First-principles data

AlNi₄ [I4/m], (001)-oriented surface, 5.3 Å thick film by HSE (remark: doubtful: it includes the strain energy of another functional's geometry) => surface energy 2.27 J/m2
HfTi2C2 [R-3m], (11-20) surface, 6.3 Å film by SevenNet-l3i5 (machine-learned potential) => surface energy 2.57 J/m2
CuRuCaSi₂ [I4̄m2], (100)-oriented surface, 9.9 Å thick film by LDA (remark: doubtful: it includes the strain energy of another functional's geometry) => surface energy 1.66 J/m2
RuTa₂ [P4/mmm], (110)-oriented surface, 6.7 Å thick film by HSE (remark: doubtful: it includes the strain energy of another functional's geometry) => surface energy 2.77 J/m2
Ba3Zn4Ge2 [C2/m], (110) surface, 12.4 Å film by GGA-PBEsol => surface energy 0.83 J/m2
K₂RbP [Fm3̄m], (110)-oriented surface, 11.2 Å thick film by HSE => surface energy 0.27 J/m2
Ni₃Fe₂Mn₅ [P4/mmm], (101)-oriented surface, 11.2 Å thick film by MEAM (force field) => surface energy 1.78 J/m2
GaNb₄C₂P [P6̄m2], (112̄0)-oriented surface, 8.0 Å thick film by GGA-PBEsol => surface energy 2.77 J/m2
Ir₂Hf₂Ca [I4/mmm], (100)-oriented surface, 4.4 Å thick film by optB86b-vdW (remark: doubtful: it includes the strain energy of another functional's geometry) => surface energy 1.68 J/m2
AlYSi [P6̄2m], (101̄0)-oriented surface, 6.0 Å thick film by HSE (remark: doubtful: it includes the strain energy of another functional's geometry) => surface energy 1.15 J/m2
Ti₃Sc [Pmmn], (001)-oriented surface, 20.9 Å thick film by GAM (remark: doubtful: it includes the strain energy of another functional's geometry) => surface energy 2.07 J/m2
Cu₄Pt₅Mo [P4/mmm], (110)-oriented surface, 7.8 Å thick film by GGA-PBEsol => surface energy 2.31 J/m2
La2PtAs2 [P63/mmc], (10-10) surface, 15.0 Å film by r²SCAN => surface energy 1.30 J/m2
ordered BaS₀.₂₅Se₀.₇₅ [R3̄m], (112̄0)-oriented surface, 6.9 Å thick film by HSE => surface energy 0.70 J/m2
In₄IrCa [Pmma], (001)-oriented surface, 22.3 Å thick film by r2SCAN+SOC (remark: doubtful: it includes the strain energy of another functional's geometry) => surface energy 0.93 J/m2
InTi₂N [P6₃/mmc], (112̄0)-oriented surface, 4.6 Å thick film by LDA (remark: doubtful: it includes the strain energy of another functional's geometry) => surface energy 2.20 J/m2
Sn₂Pb₃SeTe₄ [Imm2], (100)-oriented surface, 4.5 Å thick film by MACE-MPA-0 (machine-learned potential) => surface energy 0.14 J/m2
IrBa₂O₃ [Immm], (010)-oriented surface, 8.0 Å thick film by HSE (remark: doubtful: it includes the strain energy of another functional's geometry) => surface energy 0.94 J/m2
AgInSn [R3m], (11-20) surface, 8.4 Å film by GGA-PBEsol => surface energy 0.39 J/m2
Nb₂TiSi₂ [P4/mbm], (101)-oriented surface, 9.2 Å thick film by r2SCAN+SOC (remark: doubtful: it includes the strain energy of another functional's geometry) => surface energy 2.76 J/m2
GaInZn [C2/m], (001)-oriented surface, 17.9 Å thick film by PET-OMAD-S (machine-learned potential) => surface energy 0.77 J/m2
NiCo₂Hf₃Si₃ [P3m1], (112̄0)-oriented surface, 3.9 Å thick film by r2SCAN+rVV10 => surface energy 2.04 J/m2
Al₂AgMn [P4/mmm], (110)-oriented surface, 7.9 Å thick film by LDA (remark: doubtful: it includes the strain energy of another functional's geometry) => surface energy 1.93 J/m2
CoIr₅ [P6̄2m], (101̄0)-oriented surface, 8.1 Å thick film by r²SCAN (remark: not the ground state; doubtful: it includes the strain energy of another functional's geometry) => surface energy 3.03 J/m2